## HgZn$_3$S$_4$ (#156), +1.5% (0001) biaxial strain
GGA-PBE results
minimum optical phonon frequency ω$_{min}$ at the Γ point (imaginary modes negative): 31.83 cm⁻¹

## HgZnSe$_2$ (#156), at the lattice parameters of HgZnS$_2$
DFT-LDA results
minimum optical phonon frequency ω$_{min}$ at the Γ point (imaginary modes negative): -27.35 cm⁻¹

## InGaAs2 (P3m1)
DFT-LDA results
minimum optical phonon frequency ω$_{min}$ at the Γ point (imaginary modes negative): 43.51 cm⁻¹

## MnSi2 (I4/mcm)
CHGNet 0.3.0 (machine-learned potential) results
minimum optical phonon frequency ω$_{min}$ at the Γ point (imaginary modes negative): -77.89 cm⁻¹

## B2 CoGa, uniaxial strain ∥ [110]: -3.6%
PET-OMAD-S (machine-learned potential) results
minimum optical phonon frequency ω$_{min}$ at the Γ point (imaginary modes negative): 223.2 cm⁻¹

## stannous fluoride (SnF$_2$) (#225)
DFT-LDA results
minimum optical phonon frequency ω$_{min}$ at the Γ point (imaginary modes negative): 47.01 cm⁻¹
mean electronic dielectric constant ε$_∞$: 3.938
zero-frequency electronic refractive index (directional average): 1.984
birefringence (n$_e$ − n$_o$): 0.000

## Ag2I3 (R-3c)
PET-OMAD-S (machine-learned potential) results
minimum optical phonon frequency ω$_{min}$ at the Γ point (imaginary modes negative): 42.92 cm⁻¹

## Sn$_4$S$_7$Se (#160)
MACE-MPA-0+D3(BJ) (machine-learned potential) results
minimum optical phonon frequency ω$_{min}$ at the Γ point (imaginary modes negative): 54.45 cm⁻¹

## InGaAlP3 (Imm2)
GFN1-xTB (tight binding) results
minimum optical phonon frequency ω$_{min}$ at the Γ point (imaginary modes negative): 66.51 cm⁻¹

## NbRhCo2 (P4/mmm)
PET-OMat-S (machine-learned potential) results
minimum optical phonon frequency ω$_{min}$ at the Γ point (imaginary modes negative): 153.8 cm⁻¹

## InGa$_6$P$_2$Sb$_5$ (#160)
SevenNet-l3i5 (machine-learned potential) results
minimum optical phonon frequency ω$_{min}$ at the Γ point (imaginary modes negative): 21.35 cm⁻¹

## SrMgTi$_2$O$_6$ (#107)
MACE-MPA-0 (machine-learned potential) results
minimum optical phonon frequency ω$_{min}$ at the Γ point (imaginary modes negative): -64.01 cm⁻¹